Simulation summary

1. Ga4Al2Sn [P-1]: DFT (r2SCAN) CIELAB lightness 95, CIELAB a* 0.00, CIE b* 0.00, C* 0.00